DFT results

[LAK on r²SCAN geometries] amorphous Ga-Zn oxide (Ga:Zn = 1:5), Zn atom (bonded to 4 O; 3.54 Å from the defect) at interstitial H (charge -1; as H on metal; nearest metals Zn at 1.7 Å, Zn at 1.7 Å, Zn at 2.2 Å, Zn at 2.8 Å and Zn at 3.4 Å) (remark: such values missed their lab check; a learned potential made the glass; usually not the lowest form at this charge): QCC C_Q for Zn-67 = 16.7 MHz
[r²SCAN] amorphous In-Zn oxide (In:Zn = 1:5), Zn atom (bonded to 4 O; 3.84 Å from the defect) at an O vacancy (charge 0; the missing O was bonded to 4 Zn; nearest metals Zn at 1.7 Å, Zn at 1.7 Å, Zn at 1.8 Å, Zn at 2.4 Å and Zn at 3.2 Å) (remark: such values missed their lab check; a learned potential made the glass): QCC C_Q for Zn-67 = -24.1 MHz, η (EFG) = 0.46